Calculated properties

reaction Rh(MeCp)* → Rh* + (MeCp)* on Rh(211); harmonic transition-state theory on rev-vdW-DF2 (remark: this method missed its lab check on barriers; an adsorbate's ring lies on the surface, and has nearly left its metal); log10 of the forward rate constant in s⁻¹ (200 °C): 7.5; log10 of the forward rate constant in s⁻¹ (300 °C): 8.3; log10 of the forward rate constant in s⁻¹ (400 °C): 8.9
In-Ga-Zn oxide (amorphous, 1:3:2 metal atomic ratio), Zn atom (bonded to 5 O; 3.61 Å from the defect) at interstitial H (charge -1; as a hydroxyl; nearest metals Zn at 2.3 Å, Zn at 2.4 Å, Ga at 2.6 Å, In at 2.6 Å and In at 3.0 Å); r2SCAN (remark: such values missed their lab check; a learned potential made the glass; metals trap two of the electrons, and in HSE06 such forms are almost never as stable as charge +1; the sign means little, as η is near 1); quadrupole coupling C_Q of ⁶⁷Zn: 10.7 MHz; field-gradient asymmetry η: 0.93
amorphous Al$_2$O$_3$ on an amorphous InGaZnO$_4$ substrate, added S atom (bonded to 3 Ga at 2.24 to 2.59 Å and 1 Zn at 2.27 Å; 2.6 Å into the amorphous InGaZnO4 from the interface) at an O vacancy with added S (charge 0; 2.6 Å into the amorphous InGaZnO4 from the interface) in a stack; HSE06 (remark: one small model of the interface); intrinsic-atomic-orbital (IAO) charge of S (ground state): -0.53 e
amorphous InGaO_x (In/Ga = 1/5), O atom (bonded to 1 In and 2 Ga; to 1 In and 1 Ga without the defect; 2.52 Å from the defect) at an O vacancy holding one H (charge -1; as H on metal; the missing O was bonded to 4 Ga; nearest metals Ga at 1.4 Å, Ga at 1.8 Å, Ga at 2.3 Å, Ga at 2.5 Å and Ga at 3.3 Å); r2SCAN (remark: not checked against measurements; a learned potential made the glass; it may ionize in a larger cell; metals trap two of the electrons, and in HSE06 such forms are almost never as stable as charge +1; without the cell's charged background, about 0.2 eV higher per unit of positive charge; with the core hole its sign may differ); initial-state O 1s binding-energy shift (relative to its element's mean in the defect-free film): -0.24 eV; initial-state O 1s binding-energy shift (relative to the same atom without the defect): 0.20 eV
a free-standing (111) film of 6 cation layers cut from monoclinic (P21/c) Hf0.5Zr0.5O2, Hf and Zr in alternate planes, bare, doped with 1 Ti for Hf per 49 Å² cell, dopants in the middle layers; r2SCAN+rVV10 (remark: not checked against measurements); solution energy (taking up rutile TiO2 and giving off monoclinic HfO2): 0.314 eV per Ti; magnitude of the change on doping in the vacuum-level step: 0.21 eV
a bilayer of HfSSe (S-Hf-Se from the bottom) on HfSe2 in AbC CaB stacking, sites lettered from the bottom, anions in capitals, strained to a common lattice; rev-vdW-DF2 (remark: not checked against measurements); electrostatic potential step (vacuum above minus below): -37.4 mV
Co$_{35}$W$_{65}$ in the amorphous state, melt-quenched, FM initial guess, clamped nuclei, spin channels combined in parallel; PBEsol + Kubo-Greenwood (remark: this method missed its lab check on glasses; spin mixing could raise it; not fully relaxed; a learned potential made the glass); residual resistivity: 122 μΩ cm
α-cristobalite SiO$_2$(101) surface with 4.9 single silanol groups/nm², reaction O-H* + Ge2H6 → O-GeH3* + GeH4 (first ligand exchange; GeH3 = germyl), 1.63 nm² supercell; rev-vdW-DF2//r2SCAN+rVV10 (remark: r2SCAN+rVV10 missed its lab check on barriers); activation barrier (from the adsorbed state): 1.84 eV; transition-state energy (relative to the separated reactants): 1.52 eV; reverse barrier (from the adsorbed products): 1.69 eV; overall barrier (largest rise from any state to a later one, desorption included): 1.84 eV